When VN4 (space group P-1, #2) is calculated with MS1 (remark: not the ground state; doubtful: it includes the strain energy of another functional's geometry), the E_form is 0.2 eV atom⁻¹.

We ran DFT (r2SCAN) on CaB2O4 (space group Cccm) and found that its E_form is -2.8 eV atom⁻¹. In experiments on CaB2O4 (Pbcn), the formation enthalpy is -2077 kJ/mol (298 K).

When PbCO3 (space group Pmmn, #59) is calculated with M08-HX, the theoretical energy band gap is 7.6 eV. In experiments on PbCO3 (Pnma), the band gap is 4.4 eV.

When CdZrN2 (space group I41/amd, #141) is calculated with BEEF-vdW, the volume is 13 Å³/atom.

When Nb2MoO8 (space group Cmm2) (on the lattice of V2MoO8) is calculated with DFT (r2SCAN), the strong optical absorption onset E_onset at 10 μm⁻¹ is 3.138 eV, the optical reflectance for 589 nm light is 18.09 %, the refractive index at a wavelength of 589 nm is 2.480, the extinction coefficient κ (λ = 589 nm) is 0.000, the refractive index at a wavelength of 193 nm is 2.158 and the extinction coefficient κ (λ = 193 nm) is 1.648.

We ran DFT (r2SCAN) on Rb3ErV2O8 (space group P-3m1, #164) (remark: not the ground state) and found that its theoretical energy band gap is 3.2 eV.

When Fe3Pt4Cu (space group P4/mmm, #123) is calculated with SevenNet-l3i5 (machine-learned potential), the E_form is -0.2 eV atom⁻¹.

When Pb3SnSe3Te (space group Amm2, #38) is calculated with r2SCAN+rVV10 (remark: doubtful: it includes the strain energy of another functional's geometry), the E_form is -0.6 eV atom⁻¹.

We ran DFT (r2SCAN) on Pb3SSeTe (space group Imm2) and found that its ρ is 7.848 g cm⁻³, its average nearest-neighbor distance ⟨dNN⟩ is 3.039 Å, its cell parameter a is 4.393 Å, its lattice constant b is 6.271 Å, its lattice parameter c is 13.21 Å and its ⟨d⟩ from the Pb site to its 6 NNs is 3.122 Å.

When Ag4AlGa3Te8 (space group P1, #1) is calculated with hybrid DFT (HSE06), the theoretical minimum direct band gap is 1.395 eV.

When LiYbAg2Sb2 (space group P-3m1, #164) ((0001) plane strained biaxially by +3%, remaining dimensions unchanged) is calculated with SevenNet-l3i5 (machine-learned potential), the E_strain is 13.47 meV/atom and the mean in-plane normal stress in the tension-positive convention is 2.990 GPa.

When Pb4Hg2Se5Te (space group P-3m1) is calculated with r2SCAN+SOC, the volume is 28 Å³/atom.

We ran DFT-PBEsol on FePt3Cd2 (space group P4/mmm, #123) and found that its incompressibility is 182 GPa.

We ran TASK on Na3VTe4 (space group P-43m, #215) (in the unit cell of Ag3VTe4) and found that its electron band mass is 1.88 m0.

We ran DFT (r2SCAN) on CaCoNiGe2 (space group I-4m2, #119) and found that its incompressibility is 96 GPa.

We ran SCAN+rVV10 on In2BiP (space group P-4m2, #115) and found that its E_form is -0.1 eV atom⁻¹.

We ran hybrid DFT (HSE06) on BeZnTe2 (space group Pm, #6) and found that its theoretical minimum direct band gap is 2.764 eV.

When Li2CuCl3 (space group I4/mmm, #139) is calculated with DFT-PBEsol, the electron band mass is 0.39 m0.

We ran HSE06+D3 on C2H6N10O2 (space group P-1) (at 4.5 GPa) (remark: doubtful: two programs disagree under rVV10) and found that its electron band mass is 2.44 m0.

We ran DFT (LDA) on Hg2Zn5S5Se2 (space group R3m, #160) ((0001) plane strained biaxially by +1.6%, remaining dimensions unchanged) and found that its theoretical minimum direct band gap is 0.546 eV.

We ran r2SCAN-L on C6H16I2N2Pd (space group C2/c, #15) (P = 2 GPa) and found that its theoretical energy band gap is 1.8 eV.

When Sc4Au3Cu (space group P4/mmm, #123) ((001) plane strained biaxially by +1.5%, remaining dimensions unchanged) is calculated with MACE-MPA-0 (machine-learned potential), the E_strain is 4.770 meV/atom and the mean in-plane normal stress in the tension-positive convention is 2.600 GPa.

When TiP (space group I41md, #109) is calculated with DFT-PBEsol, the volume is 15 Å³/atom.

When CaB2Se4 (space group I4/m, #87) is calculated with PET-OMAD-S (machine-learned potential), the volume is 21 Å³/atom.

We ran DFT-PBEsol on Ba2TiTaO6 (space group Fm-3m) and found that its E_form is -3.2 eV atom⁻¹.

We ran DD-r2SCANH on TeSeO4 (space group Ima2, #46) ((100) biaxial strain, ε = -3%) and found that its theoretical minimum direct band gap is 4.694 eV.

We ran DFT-PBEsol on Co2Ni3Si10 (space group Immm) (+2.4% biaxial strain in the (001) plane) and found that its volume is 13 Å³/atom.

We ran hybrid DFT (HSE06) on Ir3Fe (space group Cmcm, #63) ((001) biaxial strain, ε = +2%) and found that its density of states N(E) averaged over approximately EF ± 0.4 eV is 0.519 states/eV per atom and its largest on-site spin moment is 3.601 μ_B.

When Fe5Co6Pb (space group Immm, #71) is calculated with DFT-PBEsol, the volume is 12 Å³/atom.

We ran DFT-PBEsol on HfZn7 (space group Fm-3m) and found that its incompressibility is 94 GPa.

We ran MACE-MPA-0 (machine-learned potential) on Ru5Pt2Si2Ge2 (space group P3m1) (at 5 GPa) and found that its volume is 14 Å³/atom.

When SrGeF6 (space group Fm-3m, #225) is calculated with DFT (r2SCAN), the E_form is -3.3 eV atom⁻¹.